Calculated properties

compound	case	theory	remark	result
amorphous mixed oxide of indium, gallium and zinc in the atomic proportions 10:1:1	In atom (bonded to 5 O and 1 H; to 6 O without the defect; 2.31 Å from the defect) at an O vacancy holding two H (charge +2; as one H on metal and a hydroxyl; the missing O was bonded to 4 In; nearest metals In at 2.1 Å, In at 2.2 Å, In at 2.3 Å, In at 2.3 Å and In at 3.4 Å)	LAK on r2SCAN geometries	such values missed their lab check, which had only other elements; a learned potential made the glass	quadrupole coupling C_Q of ¹¹⁵In 147 MHz
amorphous In-Ga-Zn oxide (In:Ga:Zn = 5:1:6)	In atom (bonded to 5 O; 3.08 Å from the defect) at interstitial H (charge -1; as H on metal; nearest metals Zn at 1.7 Å, Zn at 1.7 Å, Ga at 2.8 Å, Zn at 3.0 Å and In at 3.1 Å)	HSE06 on r2SCAN geometries	such values missed their lab check, which had only other elements; a learned potential made the glass; usually not the lowest form at this charge	quadrupole coupling C_Q of ¹¹⁵In -213 MHz
non-crystalline In-Ga oxide of metal composition In:Ga = 3:1	In atom (bonded to 6 O; 2.55 Å from the defect) at an O vacancy (charge +2; the missing O was bonded to 2 In and 1 Ga; nearest metals In at 2.4 Å, In at 2.5 Å, Ga at 3.0 Å, In at 3.2 Å and Ga at 3.4 Å)	LAK on r2SCAN geometries	such values missed their lab check, which had only other elements; a learned potential made the glass	quadrupole coupling C_Q of ¹¹⁵In 231 MHz
amorphous mixed oxide of indium, gallium and zinc in the atomic proportions 5:1:3	In atom (bonded to 6 O; 3.51 Å from the defect) at interstitial H (charge -1; as H on metal; nearest metals Zn at 1.7 Å, In at 1.7 Å, Zn at 2.5 Å, In at 3.1 Å and In at 3.3 Å)	HSE06 on r2SCAN geometries	such values missed their lab check, which had only other elements; a learned potential made the glass; usually not the lowest form at this charge	quadrupole coupling C_Q of ¹¹⁵In 194 MHz
melt-quenched amorphous InGaZnO4 (quench rate 270 K/ps)	In atom (bonded to 6 O at 2.16 to 2.23 Å), defect-free, quenched sample 1	DFT-r2SCAN	such values missed their lab check, which had only other elements; a learned potential made the glass	quadrupole coupling C_Q of ¹¹⁵In 157 MHz; field-gradient asymmetry η 0.08
amorphous mixed oxide of indium, gallium and zinc in the atomic proportions 1:1:2	In atom (bonded to 4 O and 1 H; to 5 O without the defect; 1.82 Å from the defect) at an O vacancy holding one H (charge +1; as H on metal; the missing O was bonded to 3 In and 1 Zn; nearest metals Zn at 1.9 Å, In at 2.2 Å, In at 2.3 Å, In at 2.7 Å and Zn at 3.6 Å)	DFT-r2SCAN	such values missed their lab check, which had only other elements; a learned potential made the glass; includes a lasting rearrangement of the glass	quadrupole coupling C_Q of ¹¹⁵In 297 MHz; field-gradient asymmetry η 0.83
amorphous In-Ga-Zn oxide (In:Ga:Zn = 1:3:2)	In atom (with a share of the trapped electrons; neighbours O at 2.07, 2.20, 2.28 and 2.44 Å; nearest metal Ga at 2.57 Å; 2.84 Å from the defect) at interstitial H (charge -1; as a hydroxyl; nearest metals Ga at 2.4 Å, Ga at 2.5 Å, Zn at 2.6 Å, Zn at 2.7 Å and In at 2.8 Å)	LAK on r2SCAN geometries	such values missed their lab check, which had only other elements; a learned potential made the glass; metals trap two of the electrons, and in HSE06 such forms are almost never as stable as charge +1	quadrupole coupling C_Q of ¹¹⁵In -517 MHz; field-gradient asymmetry η 0.12
non-crystalline In-Zn oxide of metal composition In:Zn = 1:2	In atom (bonded to 5 O at 2.11 to 2.25 Å), defect-free, quenched sample 1	DFT-r2SCAN	such values missed their lab check, which had only other elements; a learned potential made the glass	quadrupole coupling C_Q of ¹¹⁵In 257 MHz; field-gradient asymmetry η 0.66
amorphous mixed oxide of indium, gallium and zinc in the atomic proportions 2:1:3	In atom (bonded to 5 O; to 6 O without the defect; 3.71 Å from the defect) at an O vacancy holding one H (charge +1; as H on metal; the missing O was bonded to 1 In and 2 Zn; nearest metals Zn at 2.0 Å, Zn at 2.2 Å, In at 2.5 Å, Zn at 3.0 Å and In at 3.1 Å)	DFT-r2SCAN	such values missed their lab check, which had only other elements; a learned potential made the glass	quadrupole coupling C_Q of ¹¹⁵In -183 MHz; field-gradient asymmetry η 0.86
amorphous In-Ga-Zn oxide (In:Ga:Zn = 2:1:2)	In atom (bonded to 6 O; 3.59 Å from the defect) at an O vacancy holding two H (charge 0; as two H on metals; the missing O was bonded to 3 In and 1 Ga; nearest metals Ga at 1.9 Å, In at 2.3 Å, In at 2.6 Å, In at 2.6 Å and Ga at 3.3 Å)	HSE06 on r2SCAN geometries	such values missed their lab check, which had only other elements; a learned potential made the glass; the sign means little, as η is near 1	quadrupole coupling C_Q of ¹¹⁵In 123 MHz
amorphous form of In2O3	In atom (bonded to 4 O; to 5 O without the defect; 2.19 Å from the defect) at an O vacancy holding one H (charge -1; as H on metal; the missing O was bonded to 3 In; nearest metals In at 1.8 Å, In at 1.9 Å, In at 2.2 Å, In at 3.5 Å and In at 3.5 Å)	DFT-r2SCAN	such values missed their lab check, which had only other elements; a learned potential made the glass; it may ionize in a larger cell; metals trap two of the electrons, and in HSE06 such forms are almost never as stable as charge +1	quadrupole coupling C_Q of ¹¹⁵In -369 MHz; field-gradient asymmetry η 0.68
non-crystalline In-Zn oxide of metal composition In:Zn = 1:1	In atom (bonded to 5 O; 3.66 Å from the defect) at an O vacancy holding one H (charge +1; as H on metal; the missing O was bonded to 1 In and 3 Zn; nearest metals Zn at 1.7 Å, In at 2.2 Å, Zn at 2.4 Å, Zn at 2.5 Å and In at 3.3 Å)	HSE06 on r2SCAN geometries	such values missed their lab check, which had only other elements; a learned potential made the glass	quadrupole coupling C_Q of ¹¹⁵In -117 MHz
amorphous mixed oxide of indium, gallium and zinc in the atomic proportions 1:2:1	In atom (bonded to 6 O; 2.53 Å from the defect) at interstitial H (charge -1; as a hydroxyl; nearest metals Ga at 2.4 Å, In at 2.5 Å, Ga at 2.8 Å, Ga at 2.9 Å and In at 3.0 Å)	LAK on r2SCAN geometries	such values missed their lab check, which had only other elements; a learned potential made the glass; it may ionize in a larger cell; metals trap two of the electrons, and in HSE06 such forms are almost never as stable as charge +1; includes a lasting rearrangement of the glass	quadrupole coupling C_Q of ¹¹⁵In -136 MHz
non-crystalline In-Zn oxide of metal composition In:Zn = 1:5	In atom (bonded to 5 O at 2.09 to 2.26 Å), defect-free, quenched sample 2	DFT-r2SCAN	such values missed their lab check, which had only other elements; a learned potential made the glass; the sign means little, as η is near 1	quadrupole coupling C_Q of ¹¹⁵In 174 MHz; field-gradient asymmetry η 0.90
amorphous mixed oxide of indium, gallium and zinc in the atomic proportions 3:2:1	In atom (bonded to 5 O; 2.87 Å from the defect) at interstitial H (charge +1; as a hydroxyl; nearest metals In at 2.5 Å, In at 2.7 Å, In at 2.7 Å, In at 2.9 Å and Ga at 2.9 Å)	HSE06 on r2SCAN geometries	such values missed their lab check, which had only other elements; a learned potential made the glass	quadrupole coupling C_Q of ¹¹⁵In -297 MHz
amorphous mixed oxide of indium, gallium and zinc in the atomic proportions 2:1:1	In atom (bonded to 6 O; 2.56 Å from the defect) at interstitial H (charge +1; as a hydroxyl; nearest metals Ga at 2.4 Å, In at 2.5 Å, Zn at 2.6 Å, In at 2.6 Å and Zn at 3.0 Å)	LAK on r2SCAN geometries	such values missed their lab check, which had only other elements; a learned potential made the glass; the sign means little, as η is near 1	quadrupole coupling C_Q of ¹¹⁵In 179 MHz
non-crystalline In-Zn oxide of metal composition In:Zn = 2:1	In atom (bonded to 6 O; 3.80 Å from the defect) at an O vacancy (charge 0; the missing O was bonded to 3 In; nearest metals In at 1.7 Å, In at 1.8 Å, In at 2.8 Å, In at 3.3 Å and In at 3.7 Å)	HSE06 on r2SCAN geometries	such values missed their lab check, which had only other elements; a learned potential made the glass	quadrupole coupling C_Q of ¹¹⁵In 140 MHz
amorphous mixed oxide of indium, gallium and zinc in the atomic proportions 3:1:2	In atom (bonded to 5 O; 2.74 Å from the defect) at interstitial H (charge -1; as a hydroxyl; nearest metals Ga at 2.3 Å, In at 2.7 Å, In at 2.7 Å, Zn at 3.1 Å and In at 3.2 Å)	LAK on r2SCAN geometries	such values missed their lab check, which had only other elements; a learned potential made the glass; metals trap two of the electrons, and in HSE06 such forms are almost never as stable as charge +1; includes a lasting rearrangement of the glass	quadrupole coupling C_Q of ¹¹⁵In -190 MHz
non-crystalline In-Ga oxide of metal composition In:Ga = 1:1	In atom (bonded to 5 O; 2.83 Å from the defect) at interstitial H (charge +1; as a hydroxyl; nearest metals In at 2.6 Å, In at 2.7 Å, Ga at 2.8 Å, In at 2.8 Å and Ga at 2.9 Å)	LAK on r2SCAN geometries	such values missed their lab check, which had only other elements; a learned potential made the glass	quadrupole coupling C_Q of ¹¹⁵In 283 MHz
amorphous mixed oxide of indium, gallium and zinc in the atomic proportions 2:2:1	In atom (bonded to 5 O at 2.05 to 2.31 Å), defect-free, quenched sample 5	DFT-r2SCAN	such values missed their lab check, which had only other elements; a learned potential made the glass	quadrupole coupling C_Q of ¹¹⁵In -333 MHz; field-gradient asymmetry η 0.21
amorphous mixed oxide of indium, gallium and zinc in the atomic proportions 4:2:3	In atom (bonded to 6 O; 3.67 Å from the defect) at an O vacancy (charge 0; the missing O was bonded to 3 In and 1 Zn; nearest metals In at 1.7 Å, In at 2.1 Å, Zn at 2.4 Å, In at 2.7 Å and Zn at 3.1 Å)	LAK on r2SCAN geometries	such values missed their lab check, which had only other elements; a learned potential made the glass; it may ionize in a larger cell	quadrupole coupling C_Q of ¹¹⁵In 210 MHz
amorphous In-Ga-Zn oxide (In:Ga:Zn = 4:1:1)	In atom (bonded to 6 O at 2.13 to 2.26 Å), defect-free, quenched sample 1	DFT-r2SCAN	such values missed their lab check, which had only other elements; a learned potential made the glass	quadrupole coupling C_Q of ¹¹⁵In -165 MHz; field-gradient asymmetry η 0.31
amorphous mixed oxide of indium, gallium and zinc in the atomic proportions 1:4:1	In atom (bonded to 5 O at 2.02 to 2.56 Å), defect-free, quenched sample 1	r2SCAN with semicore states	such values missed their lab check, which had only other elements; a learned potential made the glass	quadrupole coupling C_Q of ¹¹⁵In 299 MHz
non-crystalline In-Ga oxide of metal composition In:Ga = 1:2	In atom (bonded to 5 O; 2.18 Å from the defect) at an O vacancy (charge +2; the missing O was bonded to 4 In; nearest metals In at 2.0 Å, In at 2.2 Å, In at 2.5 Å, Ga at 3.2 Å and In at 3.5 Å)	LAK on r2SCAN geometries	such values missed their lab check, which had only other elements; a learned potential made the glass; includes a lasting rearrangement of the glass	quadrupole coupling C_Q of ¹¹⁵In -301 MHz